DFT results

| Crystal | Symmetry | System | Theory | Calculated band gap [eV] | expt. |
|---|---|---|---|---|---|
| Zr3Sn | Pmmn | - | DFT (r2SCAN) | 0.0 | Zr3Sn (A15, Pm-3n): band gap = 0 eV (a metal, no gap) |
| Zn3Sb2O6 | #14 | - | optB86b-vdW | 3.0 | - |
| GaPd2Sc | #194 | - | DFT (r2SCAN) | 0.0 | - |
| AgTa2 | #2 | - | HSE12s | 0.0 | - |
| GaAuPd2Sc4 | #166 | - | hybrid DFT (HSE06) | 0.0 | - |
| Au3In4Sb2 | Immm | (010) surface, 7.0 Å film | DFT-PBEsol | 0.0 | - |
| AgBr3 | #166 | - | hybrid DFT (HSE06) | 1.6 | - |
| V2MoRu3 | P4/mmm | - | DFT (LDA) | 0.0 | - |
| Pd5Fe | - | (010) film, with a thickness of about 11 Å | HSE03 | 0.0 | - |
| (0001) Al2HfSc4 surface | #166 | thickness t = 14.5 Å | DFT (r2SCAN) | 0.0 | - |
| GaAl3Se6 | #8 | - | TASK | 3.1 | - |
| SrCaIrPtSn4 | Amm2 | - | hybrid DFT (HSE06) | 0.0 | - |